DFT results

Ir$_{2}$FeAg (space group Fm$\bar{3}$m) / DFT-PBEsol / lowest optical phonon at the zone centre (negative if imaginary) 121.3 cm⁻¹
Cu$_{2}$CoSc$_{3}$ (space group P4/mmm) / DFT-r2SCAN (remark: doubtful: it includes the strain energy of another functional's geometry) / formation energy -0.30 eV per atom
ScAlN2 (space group C2/m), on the lattice of GaAlN2 / DFT-PBEsol / hole mass (harmonic mean over directions) 0.421 m_e
SnCrCs$_{4}$Br$_{12}$ (space group R$\bar{3}$m) / MACE-MPA-0 (machine-learned potential) / elastic constant C44 4.62 GPa / Poisson's ratio (Hill average) 0.253 / longitudinal speed of sound in a polycrystal 1.892 km/s / transverse speed of sound in a polycrystal 1.088 km/s / elastic Debye temperature 106.5 K
C6H16Ga2Cl4N2 (space group P-1) / HSE06+D3 / density 1.904 g/cm³ / mean distance to the nearest neighbour 1.318 Å / lattice constant a 6.762 Å / lattice constant b 7.361 Å / lattice constant c 8.117 Å / mean distance from the Ga site to its 4 nearest neighbours 2.071 Å
InKI$_{3}$ (space group R3) / DFT-r2SCAN / formation energy -1.16 eV per atom
Zn$_{4}$Hg$_{2}$S$_{3}$Se$_{3}$ (space group P3m1) / Stillinger-Weber (force field) / shear modulus (Hill average) 28.12 GPa / Young's modulus (Hill average) 74.79 GPa / elastic constant C11 112.0 GPa / elastic constant C12 54.20 GPa / elastic constant C13 51.88 GPa / elastic constant C33 119.5 GPa
Mn3Co4Ge (space group P4/mmm) / BEEF-vdW / magnetic moment 1.64 μB per atom
SnSr$_{2}$H$_{8}$ (space group C2/m) / DFT (LDA) (remark: doubtful: it includes the strain energy of another functional's geometry) / formation energy -0.22 eV per atom
Ni3Ge (space group Fm-3m) / DFT-HSE06 (remark: doubtful: it includes the strain energy of another functional's geometry) / formation energy -0.19 eV per atom; vs experiment: Ni3Ge (Pm-3m): formation enthalpy -117 kJ/mol
Mo$_{3}$TaS$_{5}$Te$_{3}$ (space group Pm) / DFT (LDA) (remark: doubtful: it includes the strain energy of another functional's geometry) / formation energy -0.84 eV per atom
AlAgGeS$_{4}$ (space group C2) / DFT-PBEsol / hole mass (harmonic mean over directions) 2.118 m_e
PdSiSe$_{3}$ (space group C2/m) / rev-vdW-DF2 / electron effective mass 0.32 electron masses
Rh$_{5}$IrCe$_{2}$B$_{2}$ (space group I4/mmm) / MACE-MPA-0 (machine-learned potential) / volume 15.1 Å³ per atom
ZrCuF$_{6}$ (space group P$\bar{3}$1c) / DFT-PBEsol / volume 13.5 Å³ per atom
Sc$_{2}$N (space group P6$_{3}$mc) / rSCAN / calculated band gap 0.00 eV